We ran r²SCAN on interfacial H at coincident W(001)/TiN(001) (solute coverage 1 atom per 0.80 nm², 8:9 coincidence cell, 45° rotation, TiN strained -0.2% and -0.2%) (remark: not checked against measurements; an idealized interface, with no sites tried inside the TiN) and found that its ΔEFS of an interstitial solute, bulk W site to W fracture surface (negative if bound) is -1.96 eV.